DFT results

monoclinic (P21/c) HfO2 with Lu on 6.25% of the cation sites and compensating vacancies on 1.56% of the O sites, stress-free, one quasi-random Hf30Lu2O63 cell by r²SCAN+rVV10 -> average QTAIM atomic charge of Lu 2.20 e, average QTAIM atomic charge of Hf 2.72 e, average QTAIM atomic charge of O -1.36 e